Calculated properties

The (100) surface of TiPd3 [I4/mmm] (9.7 Å film) was studied in r²SCAN+rVV10, where its workfunction equals 4.53 eV.